Simulation summary

* CsK2IrH6 (space group Fm-3m, #225): r²SCAN + spin-orbit coupling depth of the split-off band below the valence-band maximum 0.61 eV, hole-band spin splitting 0.00 meV, valence-band spin-splitting coefficient α 0.00 eV Å, CB spin splitting 0.00 meV, conduction-band spin-splitting coefficient α 0.00 eV Å
* ordered Mg0.5Cd0.5Se (space group P3m1, #156): r²SCAN + spin-orbit coupling depth of the split-off band below the valence-band maximum 0.34 eV, hole-band spin splitting 0.00 meV, CB spin splitting 0.00 meV, conduction-band spin-splitting coefficient α 0.09 eV Å
* Na2Y2ZrSe6 (space group C2/m, #12): r²SCAN + spin-orbit coupling depth of the split-off band below the valence-band maximum 0.42 eV, hole-band spin splitting 0.00 meV, valence-band spin-splitting coefficient α 0.00 eV Å, CB spin splitting 0.00 meV, conduction-band spin-splitting coefficient α 0.00 eV Å
* Cs2AgIrF6 (space group Fm-3m, #225): r²SCAN + spin-orbit coupling depth of the split-off band below the valence-band maximum 0.75 eV, hole-band spin splitting 0.00 meV, valence-band spin-splitting coefficient α 0.00 eV Å, CB spin splitting 0.00 meV, conduction-band spin-splitting coefficient α 0.00 eV Å